Simulation summary

Nb₅Sb₄(100) slab (I4/m, tetragonal), terminated by Sb over Nb | r2SCAN | work function 4.9 eV
Bi3InO6 (R-3), self-trapped electron | r2SCAN | trapping energy 0.18 eV | level below conduction band 1.40 eV | distortion energy 1.22 eV
Cu3Au-type TaIr₃(100) slab, terminated by 2 Ir over TaIr | r2SCAN | work function 5.0 eV
BaSr(O₂)₂(100) slab (C2/m, monoclinic), terminated by 2 O over BaSr, from the bulk band edges | HSE06 | electron affinity 0.9 eV
SrMgB₂O₅ (P2₁/c, monoclinic), Va_O, Wyck. 4e, frac. coords [0.15, 0.62, 0.87] | DD-RSH-CAM | transition level above valence band (+2/0) 5.22 eV | transition level below conduction band (+2/0) 3.77 eV | transition level above valence band (0/-1) 8.07 eV | transition level below conduction band (0/-1) 0.92 eV | transition level above valence band (-1/-2) 8.11 eV | transition level below conduction band (-1/-2) 0.87 eV
InSb-IV(001) slab (Cmcm, orthorhombic), terminated by Sb over In | r2SCAN+rVV10 | work function 4.6 eV [measured: InSb (zinc blende, F-43m): work function 4.77 eV]
BaIrIn₄ (Pmma, orthorhombic), neutral Va_In, Wyck. 2f, frac. coords [0.25, 0.5, 0.06], In-rich regime | r2SCAN | defect formation energy 1.4 eV
Ba3Y2O6 (I4/mmm), (103) surface, ending in Ba over 2 O, from the bulk band edges | r2SCAN | electron affinity 0.2 eV